Formula & Space group & Case & Theory & Remark & Result & experiment \\
\hline
ordered Ge1.5Si1.5N4 & R3 & - & PBEsol & - & mean electronic relative permittivity 5.175 & - \\
Sn2Si2GeC3 & Fmm2 & - & MACE-MPA-0 (machine-learned potential) & - & volume 15.7 Å³ per atom & - \\
W2Mo2Te5Se3 & - & sheet & PBE & doubtful & electron affinity 3.62 eV & - \\
Ba3Sr2Ta2Nb2O15 & P3m1 & - & r2SCAN & - & formation energy -3.26 eV per atom & - \\
ordered Cs0.25K0.75Br & Im-3m & chlorine dopant on a bromine site, 1/16 substitution & RPBE & - & computed widest gap near the Fermi level 4.175 eV; computed gap between filled and empty levels 4.175 eV & - \\
Pb2SeTe & R-3m & (11-20) surface, 6.6 Å film & LDA & - & mean distance to the nearest neighbour 2.985 Å; distance between the film's outermost nuclei 4.465 Å; shortest distance between two atoms 2.925 Å & - \\
ordered AlS0.5Se0.5 & P-6m2 & - & r²SCAN+D4 & - & formation energy -0.93 eV per atom & - \\
MoSe2 & P2_1/m & - & LDA & doubtful: it includes the strain energy of another functional's geometry & formation energy -0.60 eV per atom & MoSe2 (P63/mmc): formation enthalpy = -234.4 kJ/mol, or -0.8098 eV/atom (298 K, fluorine combustion calorimetry) \\